Simulation summary

tetragonal Pt2AcLaGe6 [P4mm]; r²SCAN; volume per atom 21 Å³/atom
monoclinic HfCaLi2O4 [P2/c]; r²SCAN; volume per atom 11 Å³/atom
LiCaBi [P-62m], compare: structure; BEEF-vdW against the same structure; BEEF-vdW energy difference, this structure minus the lower one in its trial report 5 meV per atom
orthorhombic lutetium tantalate [Pnna]; DD-r2SCANH with spin-orbit coupling; DD-r2SCANH minimum direct gap minus fundamental gap 0.08 eV
orthorhombic Fe2USiC [Cmcm]; PBEsol; energy to promote an f electron to empty band states (Hubbard-I limit) 2.8 eV
orthorhombic Ag4K2O3 [Imma]; r²SCAN; net magnetization 0.0 μB per atom
Ba2NH [R-3m]; r2SCANh; theoretical smallest valence-to-conduction band separation at the same k-point 2.21 eV; ρ_calc 5.01 g/cm3; ΔE vs. competing phases 10 meV per atom
rhombohedral KSi2O4Cl [R-3m]; r2SCAN+rVV10; volume per atom 20 Å³/atom
orthorhombic SiOS [P2_12_12_1]; r²SCAN; volume per atom 18 Å³/atom
SbSF [Cc]; r2SCAN+D4; net magnetization 0.0 μB per atom
monoclinic SnTl2Te2 [Cm], spin polarisation off; r2SCAN+rVV10; formation energy per atom -0.3 eV per atom
rhombohedral nickel trifluoride [R-3]; r2SCAN+U; ρ_calc 4.48 g/cm3; ΔE vs. competing phases -97 meV per atom
sulvanite-type copper tantalum telluride; r2SCAN+rVV10; volume per atom 26 Å³/atom
hexagonal TiUPa [P6_3/mmc]; r²SCAN; largest local moment 1.30 μB; magnetization 0.00 T; absolute value of the spin polarization at EF 0.0 %; energy gain of the FM state over the most stable alternative spin configuration -73 meV per magnetic atom
SrHgHf2O6 [R32]; PBE; formation energy per atom -2.7 eV per atom
hexagonal Ni2Co3Th [P6/mmm]; r²SCAN; largest local moment 1.69 μB; magnetization 0.00 T; absolute value of the spin polarization at EF 0.0 %; energy gain of the FM state over the most stable alternative spin configuration -22 meV per magnetic atom